r²SCAN gives Ti₃Ta₂Mn₃ in Immm a Ti–Mn nearest-neighbor distance of 2.60 Å and a first-neighbor distance r(Ta–Ta) of 2.72 Å.
r²SCAN gives YIrGe in P-62m a ⟨q_Bader⟩(Y) of 1.71 e, a ⟨q_Bader⟩(Ir) of -1.10 e and a ⟨q_Bader⟩(Ge) of -0.60 e.
r²SCAN predicts that NiSnTe in Pmn2₁ has a ⟨q_Bader⟩(Ni) of -0.24 e, a ⟨q_Bader⟩(Sn) of 0.49 e and a ⟨q_Bader⟩(Te) of -0.25 e.
r2SCAN+U predicts that K₃UNb₂O₉ in P-3m1 has an atomic volume of 14 Å3/atom.
r²SCAN predicts that Y₂PdGe in Amm2 has a R(450 nm) of 46 %, a R(550 nm) of 48 %, a R(633 nm) of 48 % and a R(650 nm) of 46 %.
r²SCAN predicts that Y₂HfSi₂ in P4/mbm has a CIELAB lightness L* of 73, a colour parameter a* of -4, a CIE 1976 b* coordinate of 2 and a C* of 4.
r²SCAN gives Ca₆Sb₂ON in Fm-3m a Ca-3d N(E_F) per eV per Ca atom of 0.29, a Sb-5s N(E_F) per eV per Sb atom of 0.009, a Sb-5p N(E_F) per eV per Sb atom of 0.035, an O-2p N(E_F) per eV per O atom of 0.003 and a N-2p N(E_F) per eV per N atom of 0.004.
r²SCAN gives ZnIn₈Bi₂ in Immm a volume-normalized absorption cross section of a small nanosphere in water (400–700 nm) of 6.9 μm²/μm³ and a volume-normalized absorption cross section of a small nanosphere in water (700–1350 nm) of 1.6 μm²/μm³.
r²SCAN gives CaRhTeO₆ in P-31c an average atomic basin volume of calcium from Bader analysis of 12.3 Å³, an average atomic basin volume of rhodium from Bader analysis of 11.0 Å³, an average atomic basin volume of tellurium from Bader analysis of 8.7 Å³ and an average atomic basin volume of oxygen from Bader analysis of 14.1 Å³.
r2SCAN + SOC predicts that CaRhF₆ in P312 has an anisotropy constant K of -7.61 MJ/m³ and a MCA energy of -5.4 meV per magnetic atom.
r2SCAN+U predicts that BaCuCrF₇ in Cc has an elastic constant C11 of 129 GPa, an elastic constant C12 of 42.8 GPa, an elastic constant C13 of 53.0 GPa, an elastic constant C22 of 108 GPa, an elastic constant C23 of 60.4 GPa and an elastic constant C33 of 81.0 GPa.
r2SCAN+rVV10 predicts that SrYInCl₆ in P-31c has a main component V_zz of the EFG tensor at In of 1.01 ×10²¹ V/m², a η_Q(In) of 0.00, an In quadrupolar coupling magnitude of 18.8 MHz, a position of the highest-frequency peak in the indium NQR spectrum of 3.13 MHz, a main component V_zz of the EFG tensor at Cl of -3.57 ×10²¹ V/m² and a η_Q(Cl) of 0.86.
HSE06 gives K₂NaAsO₄ in P2₁/m a calculated smallest direct gap of 5.51 eV and a calculated fundamental gap including spin–orbit effects of 5.51 eV.
r²SCAN predicts that PbCeV₂O₈ in I-4m2 has a main component V_zz of the EFG tensor at Pb of 5.08 ×10²¹ V/m², a η_Q(Pb) of 0.00, a main component V_zz of the EFG tensor at Ce of -3.92 ×10²¹ V/m² and a η_Q(Ce) of 0.00.
r2SCAN+rVV10 predicts that KTl₂VS₄ in Pmn2₁ has a main component V_zz of the EFG tensor at K of 0.87 ×10²¹ V/m², a η_Q(K) of 0.77, a K quadrupolar coupling magnitude of 1.27 MHz, a position of the highest-frequency peak in the potassium NQR spectrum of 0.697 MHz, a main component V_zz of the EFG tensor at Tl of -15.6 ×10²¹ V/m² and a η_Q(Tl) of 0.34.
r²SCAN predicts that ZrCu₄Ge₂ in P4₂/mnm has a N(E_F) of 0.35 per eV per atom.
r2SCAN shifted to the HSE06 gap predicts that AgRuF₆ in P-31c has a refractive index in the long-wavelength limit of 2.05, a high-frequency dielectric constant of 4.21, a RI at 589 nm of 3.92, a zero-frequency electronic birefringence Δn(0) of 0.127, a Δn at 589 nm of 0.447 and a direct optical absorption onset E_onset at 1 μm⁻¹ of 2.08 eV.
r²SCAN predicts that Ca2Ag3InGe4 in P-4m2 has a calculated band gap of 0.0 eV.
r²SCAN gives MgZn₄Ga₂ in P-1 a zinc 3d occupation number per atom of 10, an occupied Zn 3d band centre relative to E_F of -7.87 eV, a gallium 4s occupation number per atom of 1.6, an occupied Ga 4s band centre relative to E_F of -6.30 eV, a gallium 4p occupation number per atom of 3.1 and an occupied Ga 4p band centre relative to E_F of -3.28 eV.
r²SCAN gives Nb₂FeRu₅B₂ in P4/mbm a niobium 4d occupation number per atom of 3.9, an occupied Nb 4d band centre relative to E_F of -2.95 eV, an iron 3d occupation number per atom of 6.4, an occupied Fe 3d band centre relative to E_F of -3.58 eV, a ruthenium 4d occupation number per atom of 7.3 and an occupied Ru 4d band centre relative to E_F of -3.07 eV.
r²SCAN predicts that AuCd-type MoPt has a wavelength of the reflectance dip of 550 nm and a reflectance at the local minimum of the reflection spectrum of 57 %.
r2SCAN shifted to the HSE06 gap + SOC gives TlBiSnS3 in P21/m a calculated absorption onset relative to the band gap of 0.14 eV, a direct optical absorption onset E_onset at 10 μm⁻¹ of 1.63 eV, a direct absorption coefficient at 589 nm of 33 per μm and an ideal solar conversion efficiency of a 0.5 micron thick PV cell without phonon-assisted absorption of 26.2 %.
r²SCAN predicts that Nb₁₄RuPt in Cmmm has a niobium 4d occupation number per atom of 4.2, an occupied Nb 4d band centre relative to E_F of -1.86 eV, a ruthenium 4d occupation number per atom of 7.2, an occupied Ru 4d band centre relative to E_F of -2.79 eV, a platinum 5d occupation number per atom of 8.7 and an occupied Pt 5d band centre relative to E_F of -4.44 eV.
HSE06 gives Ba₂Zr₆BBr₁₇ in I4/m a calculated smallest direct gap of 1.60 eV and a calculated fundamental gap including spin–orbit effects of 1.56 eV.